{"compound": "aqueous Al-N scission with F⁻ as the etching species (Al(OH)F(H2O)-NHAl(OH)2(H2O) cluster for AlN)", "system": "plus 3 explicit H2O, etchant conc. 1 M, route beginning with attachment of the incoming group to the metal", "method": "PBE0-D3(BJ)/SMD//B3LYP-D4", "remark": "this method missed its lab check; the change with temperature is unreliable; the metal has fewer neighbors than in many solids, so may react far more easily than its film; the metal may hold too few waters; ωB97M-V's barriers on metals are below measured ones; forms with a further bridge, which can be much lower, were left out", "log10 of the pseudo-first-order Eyring rate constant per bond in s⁻¹ at 80 °C and 1 mol/L etchant": 6.7}
{"compound": "silicon native-oxide cluster Si(OSiH3)2(SiH3)-H: hydrolytic Si-H cleavage by water assisted by NH3 in aqueous solution", "system": "associative attack at 1 molar etchant, with 3 more water molecules included explicitly", "method": "PBE0-D3(BJ)/SMD//B3LYP-D4", "remark": "this method missed its lab check; the change with temperature is unreliable", "log10 of the pseudo-first-order Eyring rate constant per bond in s⁻¹ at 80 °C and 1 mol/L etchant": 3.1}
{"compound": "Ga-N hydrolysis step in acidic wet etching of GaN (modeled by the Ga(OH)2(H2O)-NH2 cluster) with aqueous H3O⁺", "system": "extra explicit H2O: 3, etchant: 1 mol/L, reaction type: hydrolysis", "method": "r²SCAN-D4/SMD//B3LYP-D4", "remark": "this method missed its lab check; the change with temperature is unreliable; the metal has fewer neighbors than in many solids, so may react far more easily than its film; the metal may hold too few waters; ωB97M-V's barriers on metals are below measured ones", "log10 of the pseudo-first-order Eyring rate constant per bond in s⁻¹ at 80 °C and 1 mol/L etchant": 5.3}
{"compound": "Si-N cleavage by aqueous HF/HCl in a Si(CH3)2(NH2)-NHSiH3 cluster representing SiCN", "system": "extra explicit H2O: 3, etchant: 1 mol/L, preassociated, mechanism: associative", "method": "r²SCAN-D4/SMD//B3LYP-D4", "remark": "this method missed its lab check; the change with temperature is unreliable; ωB97M-V's Si-N barriers are far below those from measured etch rates", "log10 of the per-bond transition state theory rate in s⁻¹ at 80 °C with 1 M preformed etchant complex": 7.8}
{"compound": "Si-N cleavage reaction in silicon nitride wet etching by aqueous HF2⁻ (model cluster SiF3-NHSi(NH2)3)", "system": "associative attack at 1 molar etchant, with 3 more water molecules included explicitly", "method": "LC-ωPBE-D3(BJ)/SMD//B3LYP-D4", "remark": "this method missed its lab check; the change with temperature is unreliable; another path, with a much lower barrier, may be taken instead; ωB97M-V's Si-N barriers are far below those from measured etch rates", "log10 of the pseudo-first-order Eyring rate constant per bond in s⁻¹ at 80 °C and 1 mol/L etchant": 5.7}
{"compound": "Hf–O bond rupture upon OH⁻ attack on the Hf-silicate model compound Hf(OSiH3)2(OH)-OSiH3 in aqueous media", "system": "extra explicit H2O: 3, etchant: 1 mol/L, reaction type: hydrolysis", "method": "LC-ωPBE-D3(BJ)/SMD//B3LYP-D4", "remark": "this method missed its lab check; the change with temperature is unreliable; the metal has fewer neighbors than in many solids, so may react far more easily than its film; the metal may hold too few waters; ωB97M-V's barriers on metals are below measured ones; forms with a further bridge, which can be much lower, were left out", "log10 of the pseudo-first-order Eyring rate constant per bond in s⁻¹ at 80 °C and 1 mol/L etchant": 4.4}
{"compound": "silicon nitride wet-etch step in which H2O cleaves the Si-N bond of the model cluster Si(NH2)2(OH)-NHSiH3 in aqueous solution", "system": "associative route in pure H₂O, 2 explicit waters in addition to the reactants", "method": "r²SCAN-D4/SMD//B3LYP-D4", "remark": "this method missed its lab check; the change with temperature is unreliable; ωB97M-V's Si-N barriers are far below those from measured etch rates", "log10(k_Eyring/s⁻¹) per bond at 80 °C in pure water": 4.8, "log10(k_Eyring/s⁻¹) per bond at 160 °C in pure water": 4.6}
{"compound": "H2PO4⁻ attack in water that opens the Si(OH)2O(SiH2O)2 ring (a cluster mimicking strained SiO2) at the Si–O bond of Si(OH)2-O", "system": "associative attack at 1 molar etchant, with 3 more water molecules included explicitly", "method": "LC-ωPBE-D3(BJ)/SMD//B3LYP-D4", "remark": "this method missed its lab check; the change with temperature is unreliable", "log10 of the pseudo-first-order Eyring rate constant per bond in s⁻¹ at 80 °C and 1 mol/L etchant": 2.8, "log10 of the pseudo-first-order Eyring rate constant per bond in s⁻¹ at 160 °C and 1 mol/L etchant": 2.7}
{"compound": "the aqueous cleavage of the Si-C bond of Si(OH)3-CF3 (a cluster model of a low-k film, as made or after a plasma) by HF", "system": "3 further explicit waters, etchant at 1 mol/L, associative path", "method": "ωB97M-V/C-PCM//B3LYP-D4", "remark": "this method missed its lab check; the change with temperature is unreliable", "log10 of the pseudo-first-order Eyring rate constant per bond in s⁻¹ at 80 °C and 1 mol/L etchant": -1.5}
{"compound": "Si-O hydrolysis step in acidic wet etching of SiO2 (modeled by the Si(OH)F2-OSiH3 cluster) with aqueous H3O⁺", "system": "associative attack at 1 molar etchant, with 2 more water molecules included explicitly", "method": "ωB97M-V/C-PCM//B3LYP-D4", "remark": "this method missed its lab check; the change with temperature is unreliable; probably too high, as the hydronium must stay beside the bond", "log10 of the pseudo-first-order Eyring rate constant per bond in s⁻¹ at 80 °C and 1 mol/L etchant": -1.3, "log10 of the pseudo-first-order Eyring rate constant per bond in s⁻¹ at 160 °C and 1 mol/L etchant": -0.5}
{"compound": "aqueous Si-O scission with F⁻ as the etching species (Si(OSiH3)(OH)2-OSiH3 cluster for SiO2)", "system": "associative attack at 1 molar etchant, with 2 more water molecules included explicitly", "method": "PBE0-D3(BJ)/SMD//B3LYP-D4", "remark": "this method missed its lab check; the change with temperature is unreliable", "log10 of the pseudo-first-order Eyring rate constant per bond in s⁻¹ at 80 °C and 1 mol/L etchant": 3.4}
{"compound": "B–O bond breaking by OH⁻(aq) in the BF2-OSi(OH)3 cluster model of borosilicate glass", "system": "associative attack at 1 molar etchant, with 3 more water molecules included explicitly", "method": "ωB97M-V/C-PCM//B3LYP-D4", "remark": "this method missed its lab check; the change with temperature is unreliable; rough, as its top isn't a saddle", "log10 of the pseudo-first-order Eyring rate constant per bond in s⁻¹ at 80 °C and 1 mol/L etchant": -2.4}
{"compound": "H3PO4-driven Si-O bond-breaking step of Si(CH3)2-O within the low-k organosilicate model ring Si(CH3)2O(SiH2O), in water", "system": "associative attack at 1 molar etchant, with 3 more water molecules included explicitly", "method": "PBE0-D3(BJ)/SMD//B3LYP-D4", "remark": "this method missed its lab check; the change with temperature is unreliable", "log10 of the pseudo-first-order Eyring rate constant per bond in s⁻¹ at 80 °C and 1 mol/L etchant": 3.6, "log10 of the pseudo-first-order Eyring rate constant per bond in s⁻¹ at 160 °C and 1 mol/L etchant": 3.5}
{"compound": "reaction in which the HF2⁻ anion, accompanied by the NH4⁺ cation, splits the Si–O bond of Si(CH3)2(OH)–OSi(OH)3 (a cluster model of a low-permittivity organosilicate) in water", "system": "extra explicit H2O: 3, etchant: 1 mol/L, preassociated, mechanism: associative", "method": "ωB97M-V/C-PCM//B3LYP-D4", "remark": "this method missed its lab check; the change with temperature is unreliable", "log10 of the per-bond transition state theory rate in s⁻¹ at 80 °C with 1 M preformed etchant complex": 0.4}
{"compound": "wet-chemical oxidation of the Ge-Ge bond in the germanium model cluster Ge(GeH3)2(OH)-GeH3 by aqueous H2O2 containing F⁻", "system": "multi-step oxidation pathway, 3 extra explicit waters, 1 mol L⁻¹ pre-associated etchant", "method": "ωB97M-V/C-PCM//B3LYP-D4", "remark": "this method missed its lab check; the change with temperature is unreliable; ωB97M-V's barriers for Ge and SiGe are far above those from measured etch rates", "log10 of the per-bond transition state theory rate in s⁻¹ at 80 °C with 1 M preformed etchant complex": -5.6}
{"compound": "H2PO4⁻-induced silicon–oxygen bond cleavage in Si(OH)3–OB(OH)3⁻ (a molecular model of borosilicate glass) in aqueous medium", "system": "associative attack at 1 molar etchant, with 3 more water molecules included explicitly", "method": "ωB97M-V/C-PCM//B3LYP-D4", "remark": "this method missed its lab check; the change with temperature is unreliable; continuum solvation is poor at so high a charge", "log10 of the pseudo-first-order Eyring rate constant per bond in s⁻¹ at 80 °C and 1 mol/L etchant": 3.9, "log10 of the pseudo-first-order Eyring rate constant per bond in s⁻¹ at 160 °C and 1 mol/L etchant": 4.0}
{"compound": "the aqueous cleavage of the W-O bond of WO2(OH)-OWO2OH (a cluster model of WO3) by HF2⁻", "system": "1 further explicit water, etchant at 1 mol/L, a path on which the metal first binds the new group", "method": "LC-ωPBE-D3(BJ)/SMD//B3LYP-D4", "remark": "this method missed its lab check; the change with temperature is unreliable; the metal has fewer neighbors than in many solids, so may react far more easily than its film; the metal may hold too few waters; with so few waters the barrier may be far off; ωB97M-V's barriers on metals are below measured ones; forms with a further bridge, which can be much lower, were left out", "log10 of the pseudo-first-order Eyring rate constant per bond in s⁻¹ at 80 °C and 1 mol/L etchant": 7.7}
{"compound": "aqueous cleavage of the Si-Si bond of Si(OH)-Si at a corner of a ten-atom cage cut from silicon and capped with H, as on a (111) face (a cluster model of silicon) by water (helped by NH3)", "system": "explicit solvation by 3 extra waters, 1 molar etchant, direct channel, not via an adduct", "method": "PBE0-D3(BJ)/SMD//B3LYP-D4", "remark": "this method missed its lab check; the change with temperature is unreliable", "log10 of the pseudo-first-order Eyring rate constant per bond in s⁻¹ at 80 °C and 1 mol/L etchant": 2.5}
{"compound": "Si-N cleavage reaction in silicon nitride wet etching by aqueous H2PO4⁻ (model cluster Si(OH)F2-NHSiH3)", "system": "associative attack at 1 molar etchant, with 3 more water molecules included explicitly", "method": "PBE0-D3(BJ)/SMD//B3LYP-D4", "remark": "this method missed its lab check; the change with temperature is unreliable; ωB97M-V's Si-N barriers are far below those from measured etch rates", "log10 of the pseudo-first-order Eyring rate constant per bond in s⁻¹ at 80 °C and 1 mol/L etchant": 8.7, "log10 of the pseudo-first-order Eyring rate constant per bond in s⁻¹ at 160 °C and 1 mol/L etchant": 7.5}
{"compound": "aqueous cleavage of the Si-As bond of SiH2(OH)-AsH2 (a cluster model of arsenic-doped silicon) by F⁻ with NH4⁺", "system": "extra explicit H2O: 3, etchant: 1 mol/L, preassociated, mechanism: associative", "method": "PBE0-D3(BJ)/SMD//B3LYP-D4", "remark": "this method missed its lab check; the change with temperature is unreliable", "log10 of the per-bond transition state theory rate in s⁻¹ at 80 °C with 1 M preformed etchant complex": 5.4}
{"compound": "aqueous cleavage of the Si-Si bond of SiF-Si across the dimer of a nine-atom cage cut from Si(100) and capped with H (a cluster model of silicon) by water", "system": "associative route in pure H₂O, 3 explicit waters in addition to the reactants", "method": "PBE0-D3(BJ)/SMD//B3LYP-D4", "remark": "this method missed its lab check; the change with temperature is unreliable", "log10(k_Eyring/s⁻¹) per bond at 80 °C in pure water": 0.8, "log10(k_Eyring/s⁻¹) per bond at 160 °C in pure water": 1.3}
{"compound": "rupture by HF in an aqueous medium of the silicon-silicon bond in the SiF3-Si(SiH3)2GeH3 cluster used to model SiGe", "system": "associative attack at 1 molar etchant, with 3 more water molecules included explicitly", "method": "ωB97M-V/C-PCM//B3LYP-D4", "remark": "this method missed its lab check; the change with temperature is unreliable; B3LYP-D4 and ωB97M-V disagree, so the saddle may be misplaced", "log10 of the pseudo-first-order Eyring rate constant per bond in s⁻¹ at 80 °C and 1 mol/L etchant": -5.5}
{"compound": "Si-O hydrolysis step in acidic wet etching of SiO2 (modeled by the SiF3-OSiH3 cluster) with aqueous H3O⁺", "system": "1 further explicit water, etchant at 1 mol/L, associative path", "method": "r²SCAN-D4/SMD//B3LYP-D4", "remark": "this method missed its lab check; the change with temperature is unreliable; with so few waters the barrier may be far off", "log10 of the pseudo-first-order Eyring rate constant per bond in s⁻¹ at 80 °C and 1 mol/L etchant": -4.6, "log10 of the pseudo-first-order Eyring rate constant per bond in s⁻¹ at 160 °C and 1 mol/L etchant": -3.0}
{"compound": "the aqueous cleavage of the Si-O bond of SiF3-OSiH3 (a cluster model of SiO2) by water (helped by acetic acid)", "system": "3 further explicit waters, etchant at 1 mol/L, associative path", "method": "r²SCAN-D4/SMD//B3LYP-D4", "remark": "this method missed its lab check; the change with temperature is unreliable", "log10 of the pseudo-first-order Eyring rate constant per bond in s⁻¹ at 80 °C and 1 mol/L etchant": 7.5}
{"compound": "H2O2/F⁻ oxidation of the Si-Si bond in the silicon cluster model Si(SiH3)2F-SiH3, in water", "system": "multi-step oxidation pathway, 3 extra explicit waters, 1 mol L⁻¹ pre-associated etchant", "method": "PBE0-D3(BJ)/SMD//B3LYP-D4", "remark": "this method missed its lab check; the change with temperature is unreliable", "log10 of the per-bond transition state theory rate in s⁻¹ at 80 °C with 1 M preformed etchant complex": 6.2}
{"compound": "aqueous Si–C bond cleavage in the low-k SiCOH model cluster Si(OSiH3)2(OH)–CH3 by H2O with the assistance of ethylenediamine", "system": "associative attack at 1 molar etchant, with 3 more water molecules included explicitly", "method": "ωB97M-V/C-PCM//B3LYP-D4", "remark": "this method missed its lab check; the change with temperature is unreliable", "log10 of the pseudo-first-order Eyring rate constant per bond in s⁻¹ at 80 °C and 1 mol/L etchant": -11.4}
{"compound": "Si-Cl hydrolysis of Si(SiH3)3-Cl by H2O (halogen-etched Si cluster model, aqueous)", "system": "associative route in pure H₂O, 4 explicit waters in addition to the reactants", "method": "r²SCAN-D4/SMD//B3LYP-D4", "remark": "this method missed its lab check; the change with temperature is unreliable", "log10(k_Eyring/s⁻¹) per bond at 80 °C in pure water": 6.7, "log10(k_Eyring/s⁻¹) per bond at 160 °C in pure water": 6.3}
{"compound": "the aqueous oxidation of the Al-As bond of AlCl2(H2O)-AsH2 (a cluster model of AlAs) by Br2", "system": "3 further explicit waters, etchant at 1 mol/L, multistep oxidation", "method": "LC-ωPBE-D3(BJ)/SMD//B3LYP-D4", "remark": "this method missed its lab check; the change with temperature is unreliable; rough, as its top isn't a saddle; the metal has fewer neighbors than in many solids, so may react far more easily than its film; the metal may hold too few waters; ωB97M-V's barriers on metals are below measured ones", "log10 of the pseudo-first-order Eyring rate constant per bond in s⁻¹ at 80 °C and 1 mol/L etchant": 10.5}
{"compound": "the aqueous cleavage of the Si-O bond of Si(OSi(OH)3)2(OH)-OSi(OH)3 (a cluster model of SiO2) by H3PO4", "system": "3 further explicit waters, etchant at 1 mol/L, associative path", "method": "PBE0-D3(BJ)/SMD//B3LYP-D4", "remark": "this method missed its lab check; the change with temperature is unreliable", "log10 of the pseudo-first-order Eyring rate constant per bond in s⁻¹ at 80 °C and 1 mol/L etchant": 1.0, "log10 of the pseudo-first-order Eyring rate constant per bond in s⁻¹ at 160 °C and 1 mol/L etchant": 0.7}
{"compound": "wet HF2⁻ etch of the Si-C bond in SiF3-CH=CH2 (cluster model of low-k film, as-made or plasma-exposed)", "system": "associative attack at 1 molar etchant, with 3 more water molecules included explicitly", "method": "r²SCAN-D4/SMD//B3LYP-D4", "remark": "this method missed its lab check; the change with temperature is unreliable", "log10 of the pseudo-first-order Eyring rate constant per bond in s⁻¹ at 80 °C and 1 mol/L etchant": 3.0}
{"compound": "reaction of SiF3-OH with H3PO4 in water that breaks the Si-O bond", "system": "associative attack at 1 molar etchant, with 3 more water molecules included explicitly", "method": "r²SCAN-D4/SMD//B3LYP-D4", "remark": "this method missed its lab check; the change with temperature is unreliable; rough, as its top isn't a saddle", "log10 of the pseudo-first-order Eyring rate constant per bond in s⁻¹ at 80 °C and 1 mol/L etchant": 5.9, "log10 of the pseudo-first-order Eyring rate constant per bond in s⁻¹ at 160 °C and 1 mol/L etchant": 5.5}
{"compound": "the aqueous cleavage of the Si-H bond of SiH(SiH3)2-H (a cluster model of silicon) by F⁻", "system": "no further explicit waters, etchant at 1 mol/L, associative path", "method": "DLPNO-CCSD(T)/CBS//B3LYP-D4 plus ωB97M-V/SMD solvation", "remark": "this method missed its lab check; the change with temperature is unreliable; rough, as its top isn't a saddle; with so few waters the barrier may be far off", "log10 of the pseudo-first-order Eyring rate constant per bond in s⁻¹ at 80 °C and 1 mol/L etchant": 0.2}